Calculated properties

- Hg₂SiO₄ (space group I-42d, #122): HSE formation energy per atom -1.4 eV per atom
- CrMo₂Cl₉ (space group P1, #1): r²SCAN formation energy per atom -1.3 eV per atom
- PtBrCl (space group Cm, #8): r2SCAN+D4 formation energy per atom -0.4 eV per atom
- CsCaP (space group P4/nmm, #129): GGA-PBE formation energy per atom -0.8 eV per atom
- Ca₅Cu₂N₆ (space group I4/mmm, #139): r²SCAN formation energy per atom -0.6 eV per atom
- CuMnF₄ (space group P2/c, #13): r2SCAN+U formation energy per atom -2.4 eV per atom
- Fe₆NiPd (space group R-3m, #166): r²SCAN formation energy per atom 0.0 eV per atom
- Ba2PCl (space group Pnma): r2SCAN+rVV10 formation energy per atom -1.9 eV per atom
- CdMnS₂ (space group Pna2₁, #33): r²SCAN formation energy per atom -1.0 eV per atom
- γ-SeO₂: r2SCAN+rVV10 formation energy per atom -0.7 eV per atom; vs lab value: SeO2 (P42/mbc): formation enthalpy = -225.4 kJ/mol (298 K)
- Sc2Ti2PtB5 (space group Cmcm): r²SCAN formation energy per atom -1.0 eV per atom
- YCo₃Ni₂ (space group P6/mmm, #191): r²SCAN formation energy per atom -0.1 eV per atom
- Pb₂CdF₆ (space group P-62m, #189): HSE formation energy per atom -2.3 eV per atom
- ScNiCuGa (space group F-43m, #216): GGA-PBE formation energy per atom -0.5 eV per atom
- SnP₃ (space group R-3m, #166): GGA-PBE formation energy per atom 0.0 eV per atom
- CaThPt₂Sb₂ (space group P-4m2, #115): optB86b-vdW formation energy per atom -1.0 eV per atom
- NiBr₂ (space group R-3m, #166): r2SCAN+rVV10 formation energy per atom -0.7 eV per atom; vs lab value: formation enthalpy = -212.1 kJ/mol (298.15 K)
- Rb₂NaAs₇ (space group P1, #1): r²SCAN formation energy per atom -0.4 eV per atom
- Pb₃SnO₂F₄ (space group P2₁/m, #11): GGA-PBE formation energy per atom -1.9 eV per atom
- CP2O3NF3 (space group P1): r2SCAN+D4 formation energy per atom -1.8 eV per atom
- Cs₂PtP₂ (space group Cmcm, #63): r2SCAN+rVV10 formation energy per atom -0.7 eV per atom
- cubic Li₃Bi: r2SCAN+rVV10 formation energy per atom -0.6 eV per atom; vs lab value: formation enthalpy = -55.5 kcal/mol (298 K)
- CsNa₂TaS₄ (space group I-42m, #121): r²SCAN formation energy per atom -1.4 eV per atom
- LuAcCl₆ (space group Pmma, #51): r2SCAN+rVV10 formation energy per atom -2.7 eV per atom